Simulation summary

EuPdGa3 (space group Cmcm)
functional: r2SCAN
nearest neighbours (Pd–Ga): 2.48 Å
nearest neighbours (Eu–Ga): 3.13 Å

CaPdAs (space group Pnma)
functional: r2SCAN
nearest neighbours (Pd–As): 2.56 Å
nearest neighbours (Ca–As): 3.03 Å

hexagonal Na$_{3}$Ba$_{3}$BiAs$_{2}$ (space group No. 189)
functional: r²SCAN+rVV10
nearest neighbours (Na–As): 3.13 Å
nearest neighbours (Na–Bi): 3.20 Å
nearest neighbours (Ba–As): 3.45 Å

tetragonal Hf$_{5}$MoZn$_{4}$ (space group No. 123)
functional: r2SCAN
nearest neighbours (Hf–Mo): 2.82 Å
nearest neighbours (Hf–Zn): 2.85 Å

rhombohedral Mg$_{2}$TaVO$_{6}$ (space group No. 146)
functional: r²SCAN+U
nearest neighbours (Ta–O): 1.94 Å
nearest neighbours (V–O): 1.98 Å
nearest neighbours (Mg–O): 2.02 Å

tetragonal VCr$_{2}$B$_{2}$ (space group No. 127)
functional: r2SCAN
nearest neighbours (B–B): 1.79 Å
nearest neighbours (Cr–B): 2.20 Å
nearest neighbours (V–B): 2.26 Å

tetragonal Mg$_{5}$Zn (space group No. 123)
functional: r2SCAN
nearest neighbours (Mg–Zn): 2.84 Å
nearest neighbours (Mg–Mg): 3.16 Å

rhombohedral NH$_{4}$PbCl$_{3}$ (space group No. 146)
functional: r2SCAN
nearest neighbours (N–H): 1.02 Å
nearest neighbours (H–Cl): 2.26 Å
nearest neighbours (Pb–Cl): 2.84 Å